- rock-salt MgO, Tc$_\text{Mg}$ defect, charge +3, spin 1, about D4h symmetry, nucleus: Mg with 6 O at 2.03 to 2.18 Å, 3.06 Å from the atom with the most spin, mean of 8 alike: r2SCAN on HSE06 geometries (remark: the isotropic part lacks core polarization) isotropic HFCC of magnesium-25 -1.15 MHz, axial component b of the ²⁵Mg hyperfine tensor (A$_∥$ = A$_{iso}$ + 2b) -0.21 MHz